DFT results

Crystal  Space group  Case  Functional  Specific surface energy [J/m2]
orthorhombic Ba(AsF₆)(BF₄)  Pnma  (0 0 1)-oriented surface, terminated by half a plane of F, with 2 F, As, half a plane of F and 2 F beneath  DFT-r2SCAN  0.30
orthorhombic zinc tetraborate (ZnB₄O₇)  Cmcm  (0 1 0)-oriented surface, O-terminated, with 2 B (out of B₂O₄), Zn, 4 O (out of B₂O₄) and 2 O beneath  DFT-r2SCAN  0.90